Simulation summary

fergusonite lanthanum niobate (C2/c) by r²SCAN → shear modulus μ 39 GPa, elastic modulus 104 GPa